When missing O atom near the interface of amorphous Al2O3 with amorphous SiO2 (a-Al2O3 side, 0.5 Å from interface 2, site with 3 Al nearest neighbors) is calculated with r²SCAN (remark: one site in one model; includes a wider rearrangement of the stack; not converged with the cell's size; a lower structure may be missing; the same calculation in HSE06 missed its lab check), the effective Hubbard correlation energy U of the defect at charge +1 is -0.99 eV.
We ran HISS on interstitial O near the interface of amorphous HfO2 on amorphous InGaZnO4 (0.5 Å into the amorphous HfO2 from interface 1, bonded to 1 Hf + 1 O + 1 Zn at charge 0, bonded to 1 Hf + 1 In + 1 Zn at charge -2) (remark: one site in one model; includes a wider rearrangement of the stack; not converged with the cell's size; its depth differs with its charge; the same calculation in HSE06 missed its lab check) and found that its effective Hubbard correlation energy U of the defect at charge -1 is -1.34 eV.
We ran TASK on a Si dangling bond (backed by two C and one N) near the interface of nitrided SiO2 on 4H-SiC(11-20) (0.7 Å into the 4H-SiC from interface 2) (remark: one site in one model; the same calculation in HSE06 failed its lab check) and found that its effective Hubbard correlation energy U of the defect at charge 0 is 1.56 eV.
We ran r²SCAN on V_O near the orthorhombic Hf0.5Zr0.5O2(100)/amorphous SiO2 interface (a-SiO2 side, 3.0 Å from interface 1, site with 2 Si nearest neighbors) (remark: one site in one model; the same calculation in HSE06 missed its lab check) and found that its effective Hubbard correlation energy U of the defect at charge +1 is -0.67 eV.